Simulation summary

Q: What does HSE06 give for WFePt6 [No. 123]?
A: The calculated band gap Eg is 0.0 eV.

Task: estimate the PBEsol result for Ti7Mo6 [No. 166] ((0001) biaxial strain, ε = +1.5%).
Answer: calculated band gap Eg 0.0 eV

Q: What does r2SCAN give for Ba2IrC6 [Fm-3m]?
A: The calculated band gap Eg is 0.0 eV.

Q: What does GW (G0W0@HSE06) give for BaLaNiSbO6 [No. 8] (at 8 gigapascals) (remark: doubtful: the step to a band edge, which was taken from another method's bands, may not hold here)?
A: The calculated band gap Eg is 4.7 eV.

Q: What does HSE06 give for Cs2LiAgBr2Cl2 [No. 25]?
A: The calculated band gap Eg is 3.9 eV.

Task: estimate the PBEsol result for ZrAu4 [No. 87] ((001) biaxial strain, ε = +1%).
Answer: calculated band gap Eg 0.0 eV

In experiments on Na4MgSi2Se6 (C2), the band gap is 2.85 eV (monoclinic).
Q: What does HSE06 give for Na4MgSi2Se6 [No. 5]?
A: The calculated band gap Eg is 3.8 eV.

Q: What does DD-r2SCANH give for Pb2ZnF6 [No. 139] (with the lattice vectors of Ba2ZnF6)?
A: The calculated band gap Eg is 6.8 eV.

Q: What does GW (G0W0@r2SCAN) give for Ba2Mg3Sb2O2 [I4/mmm] (on the lattice of Ba2Mn3Sb2O2)?
A: The calculated band gap Eg is 1.4 eV.

Q: What does PBEsol+SOC give for CsCrTe2 [No. 160]?
A: The calculated band gap Eg is 0.3 eV.

Q: What does HSE12 give for Nb4WCr3N4 [No. 38] (uniaxial strain ∥ [100]: +0.5%)?
A: The calculated band gap Eg is 0.0 eV.

Task: estimate the LAK result for CrRu3 [No. 221] (+2.4% [001] uniaxial strain, lateral dimensions fixed).
Answer: calculated band gap Eg 0.0 eV